compound	symmetry	case	method	remark	work function φ [eV]	observed
(010) HfNb2TiC4 surface	C2/m, no. 12	4.7 Å thick film	optB88-vdW	-	4.07	-
(001) rutile molybdenum dioxide surface	-	6.3 Å thick film	RPBE	-	4.26	MoO2 (P21/c): work function 5.9 eV (photoemission spectroscopy)
(100) ε-Cu3Sn surface	Pmmn, no. 59	6.4 Å thick film	r²SCAN	-	4.66	-
(110) TiTaRu2 surface	P4/mmm, no. 123	8.7 Å thick film	r²SCAN	-	4.65	-
(100) AgIn surface	C2/m, no. 12	12.2 Å thick film	PBE	-	4.06	-
(100) TiNbO4 surface	Cmmm, no. 65	13.4 Å thick film	PBE	-	4.73	-
(001) iron surface	Fm-3m, no. 225	8.5 Å thick film	PBE	doubtful	4.92	Fe (bcc, Im-3m): work function 4.68 eV (single crystal, (001) face)
Ta2Nb2BC	P-3m1	(10-10) surface, 10.8 Å film	rev-vdW-DF2	-	3.65	-
(100) NbV surface	Cmmm, no. 65	4.8 Å thick film	PBE	-	3.60	-
MgBi	P-6m2	(11-20) surface, 7.3 Å film	LDA	-	3.94	-
HfSeTe	-	I substituting for Te in a sheet, 8.33% I	SCAN	doubtful	4.66	-
ordered NiGe0.5Si0.5	-	film, in (100) orientation,, about 9 Å thick, with vanadium in place of the outermost germanium	PBEsol	-	4.21	-